Relaxed structures from a DFT study of interstitial H in amorphous Sn-Zn oxide (Sn:Zn = 1:2)

They can include metastable forms and reference structures, such as a clean host or a free molecule. Learned potentials proposed many of the starting structures, and made any amorphous part.

A periodic cell (O88Sn22Zn44), relaxed in r2SCAN:
154
Lattice="12.6214 0 0 0 12.6214 0 0 0 12.6214" pbc="T T T"
Sn 7.534 2.39 0.175
Zn 8.217 5.707 0.157
Zn 11.967 2.1 0.333
O 3.752 3.397 0.387
Zn 1.809 3.52 0.631
O 1.222 5.354 0.596
O 11.769 6.93 0.62
Sn 4.94 8.795 0.597
Zn 10.887 8.661 0.762
Zn 10.062 0.129 0.899
Zn 5.272 0.403 0.912
O 3.288 9.813 0.872
O 11.137 3.705 0.982
O 9.244 11.043 0.96
O 8.223 4.08 1.088
O 4.531 6.902 1.199
O 7.549 7.157 1.188
Zn 1.48 9.051 1.19
Zn 0.342 11.632 1.42
O 8.907 1.601 1.538
Zn 2.691 6.3 1.533
Zn 12.086 5.306 1.645
O 11.77 0.567 1.71
O 6.049 2.195 1.721
O 12.337 9.747 1.785
Sn 4.618 3.556 2.195
O 0.987 2.788 2.277
Sn 9.681 3.395 2.345
O 5.792 8.949 2.438
O 10.017 8.513 2.516
O 4.772 12.186 2.523
O 1.862 7.714 2.553
O 3.111 4.832 2.692
Zn 8.84 7.049 2.749
O 5.956 4.904 2.772
Sn 5.748 6.923 2.847
Zn 9.069 10.93 2.817
O 1.434 12.482 2.834
Zn 7.218 1.473 3.145
O 9.985 5.392 3.138
Zn 3.302 0.487 3.282
Zn 5.154 10.528 3.34
Sn 12.603 1.298 3.413
O 7.667 12.117 3.37
O 0.178 5.264 3.535
O 3.682 2.432 3.601
O 10.935 2.462 3.734
Sn 11.558 9.178 3.652
Sn 1.768 3.873 3.809
O 8.299 3.079 3.869
O 7.376 6.792 4.042
O 10.507 10.787 4.032
O 3.401 10.073 4.209
O 4.294 7.077 4.272
Sn 2.56 8.287 4.306
Zn 7.124 4.56 4.396
Zn 1.476 11.229 4.378
O 0.74 9.442 4.49
Sn 11.265 5.78 4.644
O 1.06 2.291 4.818
O 6.217 1.303 4.969
O 10.963 7.721 5.043
O 12.533 0.021 5.132
Zn 9.618 2.259 5.146
O 2.866 12.516 5.188
Sn 7.271 12.301 5.295
Zn 4.613 2.324 5.433
O 6.017 10.667 5.383
O 5.456 4.166 5.498
O 2.25 4.753 5.496
Zn 3.953 5.616 5.53
O 9.237 0.367 5.682
Zn 10.824 11.759 5.668
Zn 3.998 11.07 5.835
Zn 7.497 7.279 5.927
O 2.529 7.861 6.218
Sn 1.485 0.942 6.336
O 11 4.915 6.328
O 7.774 5.315 6.279
O 8.565 8.859 6.508
O 3.133 2.187 6.778
O 11.23 10.319 6.906
O 9.462 2.768 6.997
Zn 1.692 3.732 7.042
O 6.035 8.071 7.007
Sn 10.488 8.458 7.236
Sn 6.884 9.854 7.238
O 7.464 11.836 7.239
Zn 4.149 8.265 7.272
Sn 6.129 4.54 7.404
O 0.484 2.259 7.479
O 4.412 5.598 7.499
O 4.042 10.265 7.534
O 1.467 11.946 7.512
Zn 8.871 0.888 7.58
Sn 9.351 4.724 7.565
O 12.247 7.519 7.554
Zn 1.364 8.279 7.75
Zn 11.34 2.449 8.037
O 5.794 2.748 8.124
O 9.652 6.625 8.184
Zn 12.487 10.949 8.202
Zn 4.099 1.925 8.438
O 1.431 5.051 8.394
Zn 12.214 5.793 8.528
O 10.531 0.806 8.728
O 7.691 4.523 8.779
O 3.079 7.697 8.817
Sn 2.904 11.31 8.883
O 4.428 0.093 8.974
O 10.854 4.153 8.968
O 1.377 9.827 9.017
Zn 6.345 12.34 8.978
O 9.965 8.933 9.13
O 6.585 10.364 9.137
O 7.765 1.054 9.247
Sn 3.122 5.727 9.159
Zn 7.055 2.84 9.681
O 1.776 0.107 10.066
O 3.457 2.881 10.074
O 4.855 5.344 10.114
O 11.785 11.024 10.062
Sn 9.687 7.251 10.212
O 11.766 6.666 10.269
Sn 9.491 0.728 10.403
Zn 6.045 6.696 10.513
Zn 5.507 9.757 10.495
Zn 10.064 10.259 10.499
O 3.597 10.362 10.57
Zn 9.988 4.006 10.68
O 7.657 7.542 10.663
Zn 2.913 8.341 10.677
Zn 0.521 9.908 10.847
O 8.778 11.589 10.838
O 2.234 6.238 10.892
Zn 0.014 12.536 10.982
Sn 2.653 1.483 11.171
O 9.006 2.484 11.256
O 4.811 8.083 11.305
O 6.469 3.381 11.446
Zn 4.638 3.887 11.361
O 9.442 5.631 11.369
O 11.044 0.74 11.761
Sn 0.46 6.593 11.758
O 9.81 8.703 11.792
O 1.242 8.475 11.893
O 1.024 2.262 11.976
Zn 2.943 11.245 12.239
O 0.973 11.31 12.282
O 6.826 0.528 12.38
Zn 7.926 8.544 12.383
O 6.457 9.907 12.36
O 3.65 0.402 12.454
Zn 7.703 11.452 12.483
